DFT results

SrCaU₂O₈ (No. 10) was studied in HSE06, where its theoretical largest energy gap near the Fermi level equals 3.661 eV and its theoretical E_LUMO − E_HOMO equals 3.661 eV.